Computed values

crystal; space group; system; theory; result
PdNi₂; Immm; -; DFT-PBE; longest distance from Pd to its first shell of neighbours 2.652 Å
ScNi₆AsP₃; P6̄m2; -2.4% axial strain in the [0001] direction; WC; volume 12.1 Å³ per atom
AgCuO; Cmme; -1% axial strain in the [001] direction; DFT-PBEsol; volume 14.6 Å³ per atom
CoNi2Al3; P21/m; -; DFT (LDA); density of states within about 0.4 eV of the Fermi level 0.533 states/eV per atom